## Y6ZnSe5 (space group C2/m), (010) facet, d_slab = 12.1 Å
LDA results
density of states within about 0.2 eV of the Fermi level: 0.485 states/eV per atom

## Ca6Al2O (space group C2/m)
r²SCAN results
lattice constant a: 11.81 Å
lattice constant b: 7.137 Å
lattice constant c: 7.181 Å

## TiNiAl2 (space group P3m1), (11-20) facet, d_slab = 5.6 Å
vdW-DF-cx results
density of states within about 0.2 eV of the Fermi level: 0.701 states/eV per atom

## CeCoGe3 (space group I4mm), zirconium-for-cerium substitution, substitution level 1/5
HSE12s results
remark: doubtful: the cells may be in different spin or electronic states, so their differences needn't come from the stated change
density of states within about 0.4 eV of the Fermi level: 0.500 states/eV per atom

## ordered CdSe0.25Te0.75 (space group Pm)
PBEsol results
computed widest gap near the Fermi level: 0.346 eV
computed gap between filled and empty levels: 0.346 eV

## Cd3Zn4Te7 (space group R3m), silver-for-cadmium substitution (site 2 of 3), substitution level 1/9
Hartree-Fock results
remark: doubtful
net spin moment of the cell: 0.000 μB
largest spin moment on one atom: 0.000 μB

## PtCuZn3Sn2 (space group P63/mmc), neutral Zn-on-Sn antisite, 42-atom cell, from the pure elements
r²SCAN results
remark: doubtful
defect formation energy: -0.19 eV

## CaIr4Zn8 (space group I4/mmm), neutral zinc-site vacancy (next to 4 Ir and 6 Zn), 26-atom supercell, referenced to the pure elements
r²SCAN results
defect formation energy: 1.94 eV